First-principles data

We ran r2SCAN on HSE06 geometries on a native O interstitial in α-alumina (charge +2, spin 1, about C1 symmetry, nucleus: O with 4 Al at 1.91 to 2.18 Å and 1 O at 2.11 Å, 2.11 Å from the atom with the most spin) (remark: a lower, rearranged state exists; the ground state is unsure; in a test radical the isotropic part was over 25% off the all-electron value) and found that its ¹⁷O hyperfine coupling (Axx + Ayy + Azz)/3 is -38.2 MHz and its anisotropic ¹⁷O hyperfine coupling constant b (A∥ = a + 2b) is -43.4 MHz.
When N in an interstitial position in alpha-quartz silica (charge -2, spin 1/2, about C1 symmetry, nucleus: O with 2 Si at 1.59 to 1.62 Å, 3.1 Å from the atom with the most spin) is calculated with r2SCAN on HSE06 geometries (remark: this charge is never the stable one; in a test radical the isotropic part was over 25% off the all-electron value), the ¹⁷O hyperfine coupling (Axx + Ayy + Azz)/3 is -3.65 MHz and the anisotropic ¹⁷O hyperfine coupling constant b (A∥ = a + 2b) is -0.81 MHz.
When the N–N complex (N(O)–N(O)) in monoclinic hafnium oxide in P21/c, #14 (charge +3, spin 1/2, on the O site with 3 Hf at a mean 2.08 Å and the O site with 3 Hf at a mean 2.08 Å, about C1 symmetry, nucleus: O with 4 Hf at 2.09 to 2.35 Å, 2.71 Å from the atom with the most spin) is calculated with HSE, the ¹⁷O hyperfine coupling (Axx + Ayy + Azz)/3 is -3.99 MHz, the anisotropic ¹⁷O hyperfine coupling constant b (A∥ = a + 2b) is -1.55 MHz, the eQV_zz/h at the ¹⁷O nucleus is 0.68 MHz, the η is 0.82, the site spin magnetisation (Voronoi-cell integration) is 0.009 electrons and the p contribution to the site's PAW-sphere spin magnetisation is 0.006 electrons.
We ran HSE on C on O's site in monoclinic ZrO2 in P21/c (charge +3, spin 1/2, on the O site with 3 Zr at a mean 2.09 Å, about C1 symmetry, nucleus: O with 4 Zr at 2.14 to 2.32 Å, 2.56 Å from the atom with the most spin) and found that its ¹⁷O hyperfine coupling (Axx + Ayy + Azz)/3 is -11.0 MHz, its anisotropic ¹⁷O hyperfine coupling constant b (A∥ = a + 2b) is -2.87 MHz, its eQV_zz/h at the ¹⁷O nucleus is -0.98 MHz, its η is 0.45, its site spin magnetisation (Voronoi-cell integration) is 0.022 electrons and its l = 0 projected spin population in the atom's PAW sphere is 0.001 electrons.